{"compound": "ScZr4Se8", "space_group": "R-3m", "system": "neutral point defect V_Zr (site 2 of 2), 26-atom supercell, elemental reference states", "method": "HSE", "remark": "doubtful: it includes the strain energy of another functional's geometry", "E_form [eV]": 4.64}
{"compound": "Hf4TaSSe9", "space_group": "P1", "system": "neutral point defect V_Se (site 9 of 9), 30-atom supercell, elemental reference states", "method": "optB88-vdW", "remark": "doubtful: it includes the strain energy of another functional's geometry", "E_form [eV]": 3.40}
{"compound": "Pt4GaSn", "space_group": "P4/mmm", "system": "neutral point defect Pt_Sn, 24-atom supercell, elemental reference states", "method": "vdW-DF-cx", "remark": "doubtful: it includes the strain energy of another functional's geometry", "E_form [eV]": 2.58}
{"compound": "TiPd14Sn", "space_group": "P4/mmm", "system": "neutral point defect V_Pd (site 1 of 5), 32-atom supercell, elemental reference states", "method": "GGA-PBEsol", "E_form [eV]": 1.64}